Calculated properties

Formula  Space group  Functional  Net moment [μB per atom]
rhombohedral Zr₃B₂N₂  #166  r2SCAN  0.00